First-principles data

* Sc3Al2GaN6 (space group #156): vdW-DF2 directional harmonic mean hole mass ⟨1/mh*⟩⁻¹ 3.711 m₀
* Sr3Ca5As4 (space group C2): r²SCAN+D4 energy relative to the composition-weighted average of Sr2As and Ca2As in their I4/mmm forms 45.19 meV atom⁻¹